Crystal & Space group & Functional & Remark & Heat of formation [eV atom⁻¹] \\
\hline
AlBAsSb & R3m & DFT-LDA & - & 0.26 \\
Al$_{2}$TaNbO$_{8}$ & I$\bar{4}$ & DFT (PBE) & - & -2.82 \\
ordered Sn$_{0.2}$Si$_{0.8}$C & Imm2 & DFT (PBEsol) & - & -0.01 \\
YScIn$_{2}$N$_{4}$ & P2/m & DFT (PBEsol) & doubtful: it includes the strain energy of another functional's geometry & -0.87 \\
rock-salt yttrium monotelluride & - & DFT (PBE) & - & -1.31 \\
wurtzite SiGe & P63mc & DFT (PBE) & - & 0.04 \\
VMoN$_{2}$ & P$\bar{3}$m1 & DFT (PBEsol) & - & -0.98 \\
ordered Mg$_{0.5}$Zn$_{0.5}$Se & P3m1 & DFT (r2SCAN) & - & -1.14 \\
SnSi4C3Ge2 & R3m & r2SCAN+rVV10 & - & 0.11 \\
CuSn$_{2}$SbBr$_{8}$ & P4mm & rev-vdW-DF2 & - & -0.63 \\
In$_{5}$GaN$_{6}$ & P$\bar{4}$m2 & PET-MAD-S 1.6+D3(BJ) (machine-learned potential) & - & -0.22 \\
Hg$_{3}$S$_{2}$Se & P3m1 & SevenNet-l3i5 (machine-learned potential) & - & -0.16 \\
In$_{4}$AlBN$_{6}$ & P3m1 & DFT (PBEsol) & - & -0.16 \\
ordered ZnS$_{0.8}$Te$_{0.2}$ & R$\bar{3}$m & PET-MAD-S 1.6 (machine-learned potential) & - & -0.59 \\
Co3Ag & P-6m2 & DFT (PBEsol) & - & 0.26 \\
ordered ZrGe$_{0.5}$Sn$_{0.5}$ & P3m1 & DFT (PBEsol) & doubtful: it includes the strain energy of another functional's geometry & -0.05 \\